Calculated properties

At the r2SCAN on HSE06 geometries level, the complex formed by an indium substitutional on gallium and a manganese substitutional on gallium in α-gallium nitride (q = 0, S = 2, approx. Cs point group) shows a sum of Ga atomic spin populations of 0.12 electrons, a sum of In atomic spin populations of 0.01 electrons, a sum of Mn atomic spin populations of 3.70 electrons and a sum of N atomic spin populations of 0.18 electrons.